When a free-standing (112) slab of tetragonal (P42/nmc) ZrO₂ with 8 cation layers (hkl in the 3.6 × 3.6 × 5.2 Å cell setting, 1 NH₃/37 Å² adsorbed on each face) is calculated with r2SCAN+rVV10 (remark: not checked against measurements; it may have no barrier to the lower form; only metastable), the surface stress along the 5.08 Å cell edge (tensile positive) is -1.65 N/m, the tension-positive surface stress at right angles to the cell's 5.08 Å side is 2.57 N/m and the shear surface stress along the 5.08 Å cell edge (absolute value) is 0.52 N/m.